Computed values

r²SCAN+rVV10 run on isolated Mo atom adsorbed at the B-type ledge of Ir(111) (triangular microfacet geometry) (remark: the program warned about an electronic state) finished: energy at the step's foot relative to the terrace = -0.982 eV
RPBE on r²SCAN geometries run on cubic Mo [Im-3m, No. 229], Pb_Mo at the unstable stacking fault along the 1/2[11-1] slip path on (112) (remark: not checked against measurements) finished: segregation energy (on the site nearest the fault plane, negative if bound) = -1.093 eV
r2SCAN run on Heusler AlZrPd2 [Fm-3m, No. 225] (remark: the lattice has imaginary phonons at 295 K in one or more functionals) finished: lattice constant a = 6.423 Å [observed: a = 6.39 Å (L2_1, polycrystal, powder XRD Rietveld)]
r²SCAN+rVV10 run on free-standing (100) film of 4 cation layers cut from body-centred tetragonal (P42/mnm) AlN, bare slab, Miller indices for a 5.3 × 5.3 × 3.1 Å cell (remark: not checked against measurements) finished: surface energy (mean of both faces) = 1.93 J/m2, energy relative to the bulk wurtzite (P63mc) phase = 562.6 meV per cation, energy of the crystal that it was cut from relative to the bulk wurtzite (P63mc) phase = 71.5 meV per cation, magnitude of the difference between its faces' vacuum levels = 0.00 eV
CCSD(T)//ωB97X-D3(BJ) run on dissociative electron ionisation of an isolated SiCl3(SH) molecule into SiCl3⁺, neutral SH and 2 outgoing electrons (remark: not checked against measurements) finished: thermochemical threshold energy at 0 K = 11.65 eV
LAK on r²SCAN geometries run on amorphous phase of In-Ga-Zn-O with 5:1:6 cation stoichiometry, Ga atom (bonded to 4 O at 1.83 to 1.90 Å), undefected host, quenched structure no. 3 (remark: such values missed their lab check; a learned potential made the glass) finished: quadrupole coupling C_Q of ⁷¹Ga = 17.0 MHz
PBEsol run on wurtzite GaN with Sc on 12.5% of the cation sites, stress-free, one quasi-random Ga42Sc6N48 cell, single domain (remark: not checked against measurements) finished: piezoelectric constant e33 = 1.04 C/m², piezoelectric constant e31 = -0.47 C/m², piezoelectric constant e15 = -0.28 C/m², piezoelectric constant e31,f of a clamped film = -0.82 C/m²
ωB97X-D3(BJ) run on gaseous Ir(MeCp)(C2H4)⁻, doublet, anion of: (ethylene)(methylcyclopentadienyl)iridium finished: zero-point energy = 4.430 eV
r²SCAN-D4//ωB97X-D3(BJ) run on gas-phase dissociation GaCpMe2 → GaMe2 + Cp (remark: not checked against measurements) finished: bond dissociation energy at 0 K = 2.83 eV
HISS run on F_O in amorphous In-Ga-Zn-O (In:Ga:Zn = 2:2:1), at an O site originally bonded to In at 2.12 Å, Zn at 2.13 Å, In at 2.19 Å, In at 2.25 Å, Fermi level at the conduction band minimum, against ½F2 and ½O2 (remark: a learned potential made the glass; not checked against measurements; one site in one model) finished: formation energy (charge +1) = -1.19 eV
PBE0-D3(BJ)//ωB97X-D3(BJ) run on gas-phase reaction e + CuI2 → CuI + I⁺ + 2e (remark: not checked against measurements; the double hybrid and the other functionals disagree) finished: thermochemical threshold energy at 0 K = 12.27 eV
r2SCAN run on amorphous phase of In-Ga-Zn-O with 2:1:2 cation stoichiometry, O atom (bonded to 1 In and 3 Zn; 3.73 Å from the defect) at interstitial H (charge -1; as H on metal; nearest metals In at 1.9 Å, In at 2.0 Å, Zn at 3.1 Å, Zn at 3.2 Å and In at 3.3 Å) (remark: such values missed their lab check; a learned potential made the glass; the structure isn't a minimum in HSE06; usually not the lowest form at this charge) finished: quadrupole coupling C_Q of ¹⁷O = -3.07 MHz, field-gradient asymmetry η = 0.17